DFT results

- Bi<sub>2</sub>Ra<sub>3</sub>O<sub>6</sub> in I4/mmm: r2SCAN meta-GGA CBM effective mass 0.62 m0
- samarium cobalt silicide SmCo₉Si₄ in I4/mcm, no. 140: r2SCAN meta-GGA interband imaginary permittivity ε″ at 3 eV 11, interband imaginary permittivity ε″ at 5 eV 9.3
- Ta4InGaC2 in P-6m2: r2SCAN meta-GGA (remark: metallic, and in good metals electrons carry most of the heat) κ<sub>e</sub> (Wiedemann–Franz, 300 K) 32 W/m-K, bulk modulus divided by modulus of rigidity 1.73, longitudinal speed of sound 5.20 km/s, shear wave velocity 2.97 km/s, average speed of sound 3.30 km/s, T<sub>D</sub> 400 K, κ<sub>L</sub>,min 1.0 W/m-K
- Sb<sub>3</sub>TeSe<sub>6</sub> in P2<sub>1</sub>/m: r2SCAN+rVV10 average net Bader charge per Sb atom 1.00 e, average net Bader charge per Te atom 0.63 e, average net Bader charge per Se atom -0.60 e
- PuScBa<sub>2</sub>O<sub>6</sub> in Fm-3m: r2SCAN+U theoretical band gap 1.87 eV
- InAl3N4 in Cm: r2SCAN meta-GGA valence-band separation E<sub>v1</sub> − E<sub>v2</sub> 0.16 eV
- In2Zr3Te6 in C2/m: r2SCAN+rVV10 real part of the dielectric function at 633 nm 5.8, Im(ε) at 633 nm 10
- PdNi<sub>2</sub>As in Cmcm: r2SCAN meta-GGA color coordinate L* 77, CIELAB a* (+ red, − green) 2, b* 6, CIELAB chroma C* 6